{"formula": "Pd3BaSb2", "sg": "C2/m", "xc": "r2SCAN", "maximum ρλ over the transport axes [×10⁻¹⁶ Ω m²]": 51.6}
{"formula": "C12H12O6P2Pb", "sg": "C2/c", "xc": "r2SCAN+rVV10", "E_hull [meV atom⁻¹]": 120, "cohesive energy of the solid [eV/atom]": 5.08, "mass per unit volume [g/cc]": 2.51, "ΔE_f with SOC [eV/atom]": -0.591}
{"formula": "ZnPd2", "sg": "Pnma", "xc": "r2SCAN", "E_f [eV/atom]": -0.5}
{"formula": "Pd2CoNa2O6", "sg": "C2/m", "xc": "r2SCAN+U", "mean atomic volume [Å3/atom]": 12}
{"formula": "Pd2SrO4", "sg": "I4_1/a", "xc": "r2SCAN", "Sr 4d partial density of states at the Fermi level per eV per Sr atom": 0.039, "Pd 4d partial density of states at the Fermi level per eV per Pd atom": 0.55, "O 2p partial density of states at the Fermi level per eV per O atom": 0.28}
{"formula": "Mn7CdO12", "sg": "Im-3", "xc": "r2SCAN+U", "electronic density of states at the Fermi level N(E_F) [per eV per atom]": 0.12}
{"formula": "Ag4SbSe5", "sg": "I4/m", "xc": "r2SCAN", "E_F-referenced center of mass of the occupied Se 4p partial DOS [eV]": -3.04}
{"formula": "CuRh2Ba", "sg": "R-3m", "xc": "r2SCAN", "copper electric field gradient (V_zz) [×10²¹ V/m²]": 0.85, "electric field gradient asymmetry η at the copper nucleus": 0.00, "Cu NQCC (absolute value) [MHz]": 4.51, "position of the highest-frequency peak in the copper NQR spectrum [MHz]": 2.25}
{"formula": "Pd9YSr2", "sg": "R-3m", "xc": "r2SCAN", "shortest Pd–Pd bond length [Å]": 2.68, "shortest Y–Pd distance [Å]": 3.09, "shortest Sr–Pd distance [Å]": 3.12}
{"formula": "BiMoO4F", "sg": "P21/c", "xc": "r2SCAN", "bulk modulus B [GPa]": 63}
{"formula": "MnTe6O13", "sg": "R-3", "xc": "HSE06", "largest magnitude of the magnetisation integrated over one Mn-centred atomic sphere [Bohr magnetons]": 4.24}
{"formula": "NbTa2Ti2B6", "sg": "Cmmm", "xc": "r2SCAN", "shortest B–B bond length [Å]": 1.81, "shortest Ti–B distance [Å]": 2.32, "shortest Ta–B distance [Å]": 2.38, "shortest Nb–B distance [Å]": 2.43}
{"formula": "Al2AgPr", "sg": "R-3m", "xc": "r2SCAN", "mean atomic volume [Å3/atom]": 21}
{"formula": "NpAu2Cs2Te4", "sg": "C2/m", "xc": "r2SCAN+rVV10", "E_f [eV/atom]": -0.9}
{"formula": "ZrTh2Ca3N6", "sg": "C2/m", "xc": "r2SCAN", "electron effective mass [m₀]": 0.43}
{"formula": "Ga4AuPdY2", "sg": "Amm2", "xc": "r2SCAN", "reflectance at a wavelength of 450 nm [%]": 52, "reflectance at a wavelength of 550 nm [%]": 54, "reflectance at a wavelength of 633 nm [%]": 54, "reflectance at a wavelength of 650 nm [%]": 54}
{"formula": "Mn4SiO7TeBr2", "sg": "P2_1/m", "xc": "r2SCAN+U+rVV10", "hole band mass in a direction inclined at 4° to [100] [m₀]": 5.6, "m*_h,b [m₀]": 9.1, "hole mass 4° off the ab-plane normal [m₀]": 35}
{"formula": "C5H9NO3", "sg": "P21/c", "xc": "r2SCAN+rVV10", "E_hull [meV atom⁻¹]": 149, "cohesive energy of the solid [eV/atom]": 4.52, "mass per unit volume [g/cc]": 1.52}
{"formula": "NiSeO3", "sg": "Pnma", "xc": "r2SCAN+U", "hole mass along the a-axis [m₀]": 2.3, "m_h* along c [m₀]": 3.2, "m*_h,b [m₀]": 6.8}
{"formula": "NiDy6Cl10", "sg": "P-1", "xc": "r2SCAN+rVV10", "remark": "4f levels left out", "E_hull [meV atom⁻¹]": 0.0, "mass per unit volume [g/cc]": 5.14}
{"formula": "YHS", "sg": "P-6m2", "xc": "r2SCAN with spin–orbit coupling", "r2SCAN-calculated gap including spin-orbit effects [eV]": 2.18}
{"formula": "Tl2Cd3Sb3", "sg": "C2/m", "xc": "r2SCAN with spin–orbit coupling", "spin splitting ΔE_VB [meV]": 0.00, "valence-band spin-splitting coefficient α [eV Å]": 0.00, "spin splitting Δ_CB [meV]": 0.00, "conduction band spin splitting parameter α_c [eV Å]": 0.00}
{"formula": "ordered PdPtSe0.5S1.5", "sg": "P-4m2", "xc": "r2SCAN", "interband ε_2 at 3 eV": 15, "interband ε_2 at 5 eV": 6.1}
{"formula": "Sc4Ru2RhGa", "sg": "R-3m", "xc": "r2SCAN", "gallium electric field gradient (V_zz) [×10²¹ V/m²]": -0.57, "electric field gradient asymmetry η at the gallium nucleus": 0.00, "Ga NQCC (absolute value) [MHz]": 2.37, "position of the highest-frequency peak in the gallium NQR spectrum [MHz]": 1.19}
{"formula": "TiCa2O4", "sg": "Fddd", "xc": "HSE06", "theoretical band gap [eV]": 5.3}
{"formula": "RhY2As", "sg": "Amm2", "xc": "r2SCAN", "elastic constant C11 [GPa]": 146, "elastic constant C12 [GPa]": 80.7, "elastic constant C13 [GPa]": 77.0, "elastic constant C22 [GPa]": 163, "elastic constant C23 [GPa]": 56.0, "elastic constant C33 [GPa]": 158}
{"formula": "NpO5Se", "sg": "P2_1/m", "xc": "HSE06", "theoretical minimum direct band gap [eV]": 3.42}
{"formula": "MgSr4", "sg": "I4/m", "xc": "r2SCAN", "shortest Sr–Mg distance [Å]": 3.66}
{"formula": "Mg30CrTiO32", "sg": "P4/mmm", "xc": "r2SCAN+U", "net spin moment [μ_B/atom]": 0.0}
{"formula": "UNa2RbCl6", "sg": "R3", "xc": "r2SCAN+U", "mean atomic volume [Å3/atom]": 30}
{"formula": "In3Pt2TiSc2", "sg": "Amm2", "xc": "r2SCAN", "⟨q_Bader⟩(Sc) [e]": 1.58, "⟨q_Bader⟩(Ti) [e]": 1.43, "⟨q_Bader⟩(Pt) [e]": -1.82, "⟨q_Bader⟩(In) [e]": -0.32}
{"formula": "Ce2PCl2", "sg": "P-3m1", "xc": "r2SCAN+rVV10", "mean atomic volume [Å3/atom]": 28}